First-principles data

## HfIrCuIn (F-43m)
r2SCAN results
dip position in the reflection spectrum: 560 nm
reflectivity at the dip: 36 %